YScO₃/SrZrO₃ on BiScO₃(001) by a dielectric-dependent hybrid+SOC (remark: this method failed a lab check: barrier for electrons) -> electron barrier from YScO₃ into SrZrO₃ -1.14 eV
In0.1875Al0.0625Ga0.75N/In0.25Al0.1875Ga0.5625N on In0.375Ga0.625N(10−10) by HSE06+SOC -> electron barrier from In₀.₁₈₇₅Al₀.₀₆₂₅Ga₀.₇₅N into In₀.₂₅Al₀.₁₈₇₅Ga₀.₅₆₂₅N 0.0352 eV, computed bandgap of In₀.₁₈₇₅Al₀.₀₆₂₅Ga₀.₇₅N 2.27 eV, computed bandgap of In₀.₂₅Al₀.₁₈₇₅Ga₀.₅₆₂₅N 2.36 eV
β-Ga2O3/β-Al1.5In0.5O3 on β-Ga2O3(010) by a dielectric-dependent hybrid+SOC -> electron barrier from β-Ga₂O₃ into β-Al₁.₅In₀.₅O₃ 0.812 eV, computed bandgap of β-Ga₂O₃ 5.04 eV, computed bandgap of β-Al₁.₅In₀.₅O₃ 6.08 eV
BaSnO₃/LaSc₀.₂₅Y₀.₇₅O₃ on BaSnO₃(001) by a dielectric-dependent hybrid+SOC (remark: this method failed a lab check: barrier for electrons) -> electron barrier from BaSnO₃ into LaSc₀.₂₅Y₀.₇₅O₃ 4.10 eV
InAlP (In content 93.75%)/In₀.₇₅Al₀.₂₅As₀.₄₃₇₅P₀.₅₆₂₅ on InP(001) by HSE06+SOC -> electron barrier from In₀.₉₃₇₅Al₀.₀₆₂₅P into In₀.₇₅Al₀.₂₅As₀.₄₃₇₅P₀.₅₆₂₅ 0.0468 eV, hole barrier from In₀.₉₃₇₅Al₀.₀₆₂₅P into In₀.₇₅Al₀.₂₅As₀.₄₃₇₅P₀.₅₆₂₅ -0.115 eV, computed bandgap of In₀.₉₃₇₅Al₀.₀₆₂₅P 1.48 eV, computed bandgap of In₀.₇₅Al₀.₂₅As₀.₄₃₇₅P₀.₅₆₂₅ 1.42 eV
InAlAs (In content 62.5%)/In₀.₁₈₇₅Al₀.₁₈₇₅Ga₀.₆₂₅As₀.₈₁₂₅Sb₀.₁₈₇₅ on In₀.₃₁₂₅Al₀.₆₈₇₅As(001) by HSE06+SOC -> electron barrier from In₀.₆₂₅Al₀.₃₇₅As into In₀.₁₈₇₅Al₀.₁₈₇₅Ga₀.₆₂₅As₀.₈₁₂₅Sb₀.₁₈₇₅ 0.0706 eV, hole barrier from In₀.₆₂₅Al₀.₃₇₅As into In₀.₁₈₇₅Al₀.₁₈₇₅Ga₀.₆₂₅As₀.₈₁₂₅Sb₀.₁₈₇₅ -0.248 eV, computed bandgap of In₀.₆₂₅Al₀.₃₇₅As 1.17 eV, computed bandgap of In₀.₁₈₇₅Al₀.₁₈₇₅Ga₀.₆₂₅As₀.₈₁₂₅Sb₀.₁₈₇₅ 0.997 eV
Ge/In₀.₀₆₂₅Al₀.₆₈₇₅Ga₀.₂₅As₀.₀₆₂₅P₀.₇₅Sb₀.₁₈₇₅ on GaAs(110) by HSE06+SOC (remark: this method failed a lab check: barrier for electrons) -> electron barrier from Ge into In₀.₀₆₂₅Al₀.₆₈₇₅Ga₀.₂₅As₀.₀₆₂₅P₀.₇₅Sb₀.₁₈₇₅ -0.00353 eV
SiGe (Ge content 87.5%)/ZnSe on Ge(110) by HSE06+SOC (remark: this method failed a lab check: barrier for electrons) -> electron barrier from Si₀.₁₂₅Ge₀.₈₇₅ into ZnSe 0.0616 eV
In₀.₇₅Al₀.₁₂₅Ga₀.₁₂₅As₀.₁₈₇₅P₀.₈₁₂₅/InAlAs (In content 50%) on In₀.₆₂₅Al₀.₃₇₅As(001) by HSE06+SOC -> electron barrier from In₀.₇₅Al₀.₁₂₅Ga₀.₁₂₅As₀.₁₈₇₅P₀.₈₁₂₅ into In₀.₅Al₀.₅As 0.111 eV, hole barrier from In₀.₇₅Al₀.₁₂₅Ga₀.₁₂₅As₀.₁₈₇₅P₀.₈₁₂₅ into In₀.₅Al₀.₅As -0.0561 eV, computed bandgap of In₀.₇₅Al₀.₁₂₅Ga₀.₁₂₅As₀.₁₈₇₅P₀.₈₁₂₅ 1.30 eV, computed bandgap of In₀.₅Al₀.₅As 1.35 eV
ZnCdSe (Zn content 93.75%)/ZnCdS (Zn content 37.5%) on GaAs(110) by HSE06+SOC -> electron barrier from Zn₀.₉₃₇₅Cd₀.₀₆₂₅Se into Zn₀.₃₇₅Cd₀.₆₂₅S -0.393 eV, hole barrier from Zn₀.₉₃₇₅Cd₀.₀₆₂₅Se into Zn₀.₃₇₅Cd₀.₆₂₅S 0.601 eV, computed bandgap of Zn₀.₉₃₇₅Cd₀.₀₆₂₅Se 2.23 eV, computed bandgap of Zn₀.₃₇₅Cd₀.₆₂₅S 2.44 eV
InP/AlAs on In₀.₁₂₅Ga₀.₈₇₅As(110) by HSE06+SOC -> electron barrier from InP into AlAs 0.279 eV, hole barrier from InP into AlAs 0.283 eV, computed bandgap of InP 1.41 eV, computed bandgap of AlAs 1.97 eV
AlAs/InGaAs (In content 12.5%) on In₀.₁₂₅Ga₀.₈₇₅As(001) by HSE06+SOC -> electron barrier from AlAs into In₀.₁₂₅Ga₀.₈₇₅As -0.310 eV, hole barrier from AlAs into In₀.₁₂₅Ga₀.₈₇₅As -0.571 eV, computed bandgap of AlAs 1.93 eV, computed bandgap of In₀.₁₂₅Ga₀.₈₇₅As 1.05 eV
InGaAs (In content 81.25%)/InAlAs (In content 81.25%) on In₀.₆₂₅Al₀.₃₇₅As(001) by HSE06+SOC -> electron barrier from In₀.₈₁₂₅Ga₀.₁₈₇₅As into In₀.₈₁₂₅Al₀.₁₈₇₅As 0.220 eV, hole barrier from In₀.₈₁₂₅Ga₀.₁₈₇₅As into In₀.₈₁₂₅Al₀.₁₈₇₅As 0.108 eV, computed bandgap of In₀.₈₁₂₅Ga₀.₁₈₇₅As 0.412 eV, computed bandgap of In₀.₈₁₂₅Al₀.₁₈₇₅As 0.740 eV
In₀.₄₃₇₅Al₀.₁₂₅Ga₀.₄₃₇₅As/AlGaAs (Al content 75%) on In₀.₁₂₅Al₀.₈₇₅As(001) by HSE06+SOC -> electron barrier from In₀.₄₃₇₅Al₀.₁₂₅Ga₀.₄₃₇₅As into Al₀.₇₅Ga₀.₂₅As 0.489 eV, hole barrier from In₀.₄₃₇₅Al₀.₁₂₅Ga₀.₄₃₇₅As into Al₀.₇₅Ga₀.₂₅As 0.422 eV, computed bandgap of In₀.₄₃₇₅Al₀.₁₂₅Ga₀.₄₃₇₅As 0.976 eV, computed bandgap of Al₀.₇₅Ga₀.₂₅As 1.89 eV
AlAsSb (Sb content 12.5%)/AlAs on AlAs₀.₈₇₅Sb₀.₁₂₅(110) by HSE06+SOC -> electron barrier from AlAs₀.₈₇₅Sb₀.₁₂₅ into AlAs 0.00151 eV, hole barrier from AlAs₀.₈₇₅Sb₀.₁₂₅ into AlAs 0.202 eV, computed bandgap of AlAs₀.₈₇₅Sb₀.₁₂₅ 1.75 eV, computed bandgap of AlAs 1.95 eV
β-(Al₀.₃₇₅Ga₀.₆₂₅)₂O₃/β-AlGaO₃ on β-Al₁.₅Ga₀.₅O₃(001) by a dielectric-dependent hybrid+SOC -> electron barrier from β-(Al0.375Ga0.625)2O3 into β-AlGaO3 0.292 eV, computed bandgap of β-(Al0.375Ga0.625)2O3 6.11 eV, computed bandgap of β-AlGaO₃ 6.47 eV
SiGe (Ge content 37.5%)/SiGe (Ge content 68.75%) on Si(001) by HSE06+SOC -> electron barrier from Si₀.₆₂₅Ge₀.₃₇₅ into Si₀.₃₁₂₅Ge₀.₆₈₇₅ 0.122 eV, hole barrier from Si₀.₆₂₅Ge₀.₃₇₅ into Si₀.₃₁₂₅Ge₀.₆₈₇₅ -0.327 eV, computed bandgap of Si₀.₆₂₅Ge₀.₃₇₅ 0.856 eV, computed bandgap of Si₀.₃₁₂₅Ge₀.₆₈₇₅ 0.651 eV
AlAsSb (Sb content 18.75%)/InGaAs (In content 31.25%) on In₀.₇₅Ga₀.₂₅P(001) by HSE06+SOC -> electron barrier from AlAs₀.₈₁₂₅Sb₀.₁₈₇₅ into In₀.₃₁₂₅Ga₀.₆₈₇₅As -0.543 eV, hole barrier from AlAs₀.₈₁₂₅Sb₀.₁₈₇₅ into In₀.₃₁₂₅Ga₀.₆₈₇₅As -0.198 eV, computed bandgap of AlAs₀.₈₁₂₅Sb₀.₁₈₇₅ 1.53 eV, computed bandgap of In₀.₃₁₂₅Ga₀.₆₈₇₅As 0.787 eV
In₀.₅₆₂₅Al₀.₃₇₅Ga₀.₀₆₂₅As/InP on InP(001) by HSE06+SOC -> electron barrier from In₀.₅₆₂₅Al₀.₃₇₅Ga₀.₀₆₂₅As into InP -0.0445 eV, hole barrier from In₀.₅₆₂₅Al₀.₃₇₅Ga₀.₀₆₂₅As into InP 0.257 eV, computed bandgap of In₀.₅₆₂₅Al₀.₃₇₅Ga₀.₀₆₂₅As 1.17 eV, computed bandgap of InP 1.38 eV
PbTiO3/Sr0.5Pb0.5TiO3 on SrTiO3(001) by a dielectric-dependent hybrid+SOC (remark: this method failed a lab check: barrier for electrons) -> electron barrier from PbTiO₃ into Sr₀.₅Pb₀.₅TiO₃ 0.0739 eV
Al0.8125Ga0.1875As0.3125P0.6875/AlP on AlP(110) by HSE06+SOC -> electron barrier from Al₀.₈₁₂₅Ga₀.₁₈₇₅As₀.₃₁₂₅P₀.₆₈₇₅ into AlP -0.131 eV, hole barrier from Al₀.₈₁₂₅Ga₀.₁₈₇₅As₀.₃₁₂₅P₀.₆₈₇₅ into AlP 0.412 eV, computed bandgap of Al₀.₈₁₂₅Ga₀.₁₈₇₅As₀.₃₁₂₅P₀.₆₈₇₅ 1.97 eV, computed bandgap of AlP 2.25 eV
AlAsP (P content 50%)/In₀.₀₆₂₅Ga₀.₉₃₇₅As₀.₁₈₇₅P₀.₈₁₂₅ on AlAs₀.₅P₀.₅(001) by HSE06+SOC -> electron barrier from AlAs₀.₅P₀.₅ into In₀.₀₆₂₅Ga₀.₉₃₇₅As₀.₁₈₇₅P₀.₈₁₂₅ 0.365 eV, hole barrier from AlAs₀.₅P₀.₅ into In₀.₀₆₂₅Ga₀.₉₃₇₅As₀.₁₈₇₅P₀.₈₁₂₅ -0.469 eV, computed bandgap of AlAs₀.₅P₀.₅ 2.06 eV, computed bandgap of In₀.₀₆₂₅Ga₀.₉₃₇₅As₀.₁₈₇₅P₀.₈₁₂₅ 1.96 eV
AlN/GaN on Al0.6875Ga0.3125N(0001) by HSE06+SOC -> electron barrier from AlN into GaN -1.39 eV, computed bandgap of AlN 5.46 eV, computed bandgap of GaN 3.30 eV; vs experiment: the interface of AlN with GaN: conduction band offset = 2.1 eV (AlN's edge is the higher)
ZnCdSe (Zn content 18.75%)/Zn₀.₃₇₅Cd₀.₂₅Mg₀.₃₇₅S₀.₆₈₇₅Se₀.₃₁₂₅ on InP(001) by HSE06+SOC -> electron barrier from Zn₀.₁₈₇₅Cd₀.₈₁₂₅Se into Zn₀.₃₇₅Cd₀.₂₅Mg₀.₃₇₅S₀.₆₈₇₅Se₀.₃₁₂₅ 0.749 eV, hole barrier from Zn₀.₁₈₇₅Cd₀.₈₁₂₅Se into Zn₀.₃₇₅Cd₀.₂₅Mg₀.₃₇₅S₀.₆₈₇₅Se₀.₃₁₂₅ 0.503 eV, computed bandgap of Zn₀.₁₈₇₅Cd₀.₈₁₂₅Se 1.46 eV, computed bandgap of Zn₀.₃₇₅Cd₀.₂₅Mg₀.₃₇₅S₀.₆₈₇₅Se₀.₃₁₂₅ 2.71 eV